compound  space group  system  measured  method  remark  result
Y3ScC2Se2  #156  (11-20) face, 3.7 Å thick layer  -  r2SCAN  -  ionization potential (IP) 3.70 eV
CoCu intermetallic  #160  -  -  EAM (force field)  -  elastic stiffness coefficient c44 49.49 GPa; VRH Poisson's ratio 0.315
francium chromium selenide FrCrSe2  #160  (11-20) face, 5.8 Å thick layer  -  r²SCAN+SOC  -  highest spin moment of any atom 3.388 μB; largest absolute orbital contribution to an atom's magnetic moment 0.008 μB
lanthanum chromium oxide  #167  -  LaCrO3 (Pnma): ordered moment = 2.45 μB (for Cr, 4.2 K)  HSE06  not the ground state  highest spin moment of any atom 2.807 μB